| Crystal | Case | Functional | Result |
|---|---|---|---|
| gas-phase protonolysis TS for HfI₄ + HCl → HfClI₃ + HI | S = 0 pathway | ωB97X-D3(BJ) | Hf···I separation in the bond undergoing cleavage 2.93 Å; MBO(Hf–I) for the breaking bond 0.60; H···Cl separation in the bond undergoing cleavage 1.59 Å; MBO(H–Cl) for the breaking bond 0.40; Hf···Cl separation in the nascent bond 2.53 Å; Mayer bond order of the forming Hf-Cl bond 0.67 |
| reactant complex of the gas-phase reaction HfI4 + Si(OH)3(Si(OH)3) → Hf(Si(OH)3)I3 + SiI(OH)3 | singlet; second reactant: a molecular model of an oxygen vacancy, which is an Si-Si bond; surface modeled: silica | ωB97X-D3(BJ) | r(Hf–I) of the scissile bond 2.81 Å; Mayer bond index of the Hf-I bond that the reaction cleaves 0.81; interatomic distance for the Si–Si bond that undergoes cleavage 2.32 Å; Mayer bond order of the breaking Si–Si bond 0.89; r(Hf–Si) for the bond made in the reaction 3.57 Å; Hf–Si Mayer BO (bond made in the reaction) 0.00 |
| exchange reaction HfI₄(g) + AlH₃(g) → HfHI₃(g) + AlH₂I(g) | - | ωB97X-D3(BJ) | bond length r(Hf–I) (reactant 1, reacting bond) 2.64 Å; Mayer's bond order for the reacting hafnium-iodine bond in the first-listed reactant 1.26; Hirshfeld atomic charge on hafnium in reactant 1 0.39 e; length of the reacting Al–H bond in the second reactant 1.59 Å; Mayer bond order in reactant 2 of the Al–H bond involved in the reaction 0.95; aluminum partial charge in reactant 2 (Hirshfeld scheme) 0.49 e |
| pre-reaction complex for the gas-phase abstraction reaction HfI₄ + SiH₃ → HfI₃ + SiH₃I | calculated as a doublet | ωB97X-D3(BJ) | r(Hf–I) of the scissile bond 2.66 Å; Mayer bond index of the Hf-I bond that the reaction cleaves 1.16; r(Si–I) for the bond made in the reaction 3.40 Å; Si–I Mayer BO (bond made in the reaction) 0.10 |